Simulation summary

Compound & Symmetry & System & Functional & Remark & Result \\
\hline
YCo$_3$O$_6$ & C2/m & cadmium replacing cobalt (site 1 of 2), sublattice concentration 1/9 & HSE & - & calculated largest gap near E$_F$ 2.887 eV; calculated highest occupied to lowest unoccupied eigenvalue gap 0.521 eV; net spin magnetisation per cell 1 μB; largest on-site spin moment 0.191 μB \\
MnRu2As & Fm-3m & Au substituting for Ru, 1 in 16 & GGA-PBEsol & - & lattice parameter a 5.991 Å; mean distance between the dopant and its 8 nearest neighbours 2.636 Å; change in average atomic volume 1.648 % \\
Nb$_4$InC$_2$P & P$\bar{6}$m2 & chlorine replacing phosphorus, sublattice concentration 1/4 & r²SCAN & - & lattice parameter a 3.251 Å; unit-cell edge length c 13.00 Å; mean distance between the dopant and its 6 nearest neighbours 2.645 Å; change in average atomic volume 0.502 % \\
Mg$_3$Au$_2$Zn(110) slab & P4/mmm & 11.7 Å slab & r²SCAN & - & mean distance to the closest neighbouring atom 2.795 Å; height difference between the highest and lowest nuclei in the film 9.494 Å; minimum interatomic distance 2.743 Å \\
Y2Hf4C3N3 & P2/m & - & r²SCAN & - & formation enthalpy -1.55 eV/atom \\
PbGe$_3$Sn$_8$S$_8$Te$_2$Se$_2$ & Cm & - & r²SCAN & - & reciprocal of the direction-averaged inverse hole effective mass 0.277 mₑ \\
LuScFe$_4$C$_4$ & F222 & - & GGA-PBEsol & - & calculated E$_g$ 0.00 eV \\
SrBi$_2$O$_6$ & P$\bar{3}$1m & - & optB88-vdW & - & calculated lowest direct band-gap energy E$_{dir}$ 1.573 eV \\
YZr11 & P6/mmm & - & GGA-PBEsol & - & N(E) within ~0.4 eV of E$_F$ 1.264 states/eV per atom \\
Ba$_3$ZrRu$_2$O$_9$ & P6$_3$/mmc & tungsten replacing ruthenium, sublattice concentration 1/4 & LDA & doubtful: it includes the strain energy of another functional's geometry & substitution energy E$_{sub}$ -3.88 eV \\
MnGaGe & P4/nmm & Cu substituting for Ga, 1 in 8 & PBEsol+DMFT & - & maximum long-time d-shell magnetic moment in the paramagnetic phase 2.040 μB; largest unscreened (instantaneous) d-shell local moment 2.642 μB \\
LaPdP & P6$_3$/mmc & - & WC & doubtful & N(E) within ~0.4 eV of E$_F$ 0.390 states/eV per atom \\